Calculated properties

Task: estimate the GW (G0W0@PBE) result for cubic strontium fluoride (Fm-3m).
Answer: computed smallest direct gap 10.33 eV

Task: estimate the DFT (r2SCAN) result for ordered YAl0.5Ga0.5O3 (R3).
Answer: volume 11.7 Å³/atom

Q: What does DFT (PBEsol) give for Sn2HfRuO6 (P4/mmm)?
A: The formation energy is -1.72 eV/atom.

Q: What does DFT (PBEsol) give for BAlAsSb (Pmm2)?
A: The formation energy is 0.19 eV/atom.

Task: estimate the DFT (LDA) result for NaAg2AsS4 (I-42m).
Answer: volume 22.1 Å³/atom

Q: What does DFT (PBEsol) give for ordered Ge0.5Si0.5O2 (Cmmm) (+2% biaxial strain in the (001) plane, other dimensions held)?
A: The mean distance to the nearest neighbour is 1.830 Å, the shortest distance from Si to its first shell of neighbours is 1.805 Å and the longest distance from Si to its first shell of neighbours is 1.847 Å.

Q: What does PBE+D3(BJ) give for In2SbBi (P4mm) (+2.25% biaxial strain in the (001) plane)?
A: The lattice constant a is 5.002 Å, the lattice constant c is 13.83 Å, the density is 8.068 g/cm³, the mean distance to the nearest neighbour is 3.090 Å, the shortest distance from Sb to its first shell of neighbours is 3.049 Å and the longest distance from Sb to its first shell of neighbours is 3.076 Å.

Q: What does r²SCAN+rVV10 give for ordered Sn0.5Ge0.5Se0.5Te0.5 (Pmc21) (+2% biaxial strain in the (100) plane, other dimensions held)?
A: The electron effective mass is 0.26 m_e.

Task: estimate the hybrid DFT (HSE06) result for Sc2BAlN4 (P4/mmm).
Answer: computed smallest direct gap 1.680 eV

Q: What does DFT (PBEsol) give for NbNiAl2 (I-4m2) (+3% biaxial strain in the (001) plane)?
A: The volume is 14.8 Å³/atom.

Q: What does SCAN give for ordered Hf0.6Zr0.4O2 (I4/mmm) (remark: doubtful: it includes the strain energy of another functional's geometry)?
A: The formation energy is -3.82 eV/atom.

Q: What does vdW-DF-cx give for Ga2AlN3 (Cc) (-1% biaxial strain in the (001) plane)?
A: The electron effective mass is 0.21 m_e.

Task: estimate the PET-OMat-S+D3(BJ) (machine-learned potential) result for ScSb3Se4Te2 (R3m).
Answer: shear modulus (Hill average) 19.95 GPa, Young's modulus (Hill average) 50.64 GPa and Poisson's ratio (Hill average) 0.269

Q: What does RPBE give for CuBF4 (Cmcm) (remark: doubtful)?
A: The hole mass (harmonic mean over directions) is 8.128 m_e.

Task: estimate the GW (G0W0@PBE) result for ordered Ge0.25Si0.75O2 (Immm) (+3% biaxial strain in the (010) plane).
Answer: computed band gap 5.46 eV

Task: estimate the MACE-MPA-0 (machine-learned potential) result for ZnBa2Ca2Pd3O8 (P4/mmm).
Answer: formation energy -1.77 eV/atom

Q: What does MACE-MPA-0 (machine-learned potential) give for GeZn2O3 (P3m1) (remark: without LO-TO splitting)?
A: The highest zone-center phonon is 544 cm-1.

Q: What does RPBE give for an isolated sheet of Sb2Se3 (antimony triselenide)?
A: The electron affinity is 4.20 eV.

Q: What does DFT (PBE) give for wolframite-type scandium tantalate (+1.5% uniaxial strain along [001]) (remark: doubtful)?
A: The electron effective mass is 2.01 m_e.

Task: estimate the DFT (PBE) result for Hf2ZrTiO8 (Pmm2) (remark: doubtful).
Answer: hole mass (harmonic mean over directions) 1.242 m_e

Task: estimate the DFT (LDA) result for MnPtAgSn (F-43m).
Answer: density of states within about 0.2 eV of the Fermi level 0.361 states/eV per atom, mean Fermi velocity 6.259 10⁵ m/s, spin polarisation near the Fermi level -1.71 % and largest spin moment on one atom 3.556 μB

Q: What does DFT (PBE) give for Hf2CoNi3Si4 (C222) (-1.5% biaxial strain in the (100) plane)?
A: The longest distance from Ni to its first shell of neighbours is 2.255 Å and the strain normal to the (100) plane is 1.381 %.

Task: estimate the DFT (PBE) result for Mn2PI (Cm) (remark: doubtful).
Answer: electron effective mass 0.78 m_e

Task: estimate the PET-OMat-S (machine-learned potential) result for RbLaNiO3 (Imm2) (at 2 GPa).
Answer: volume 15.3 Å³/atom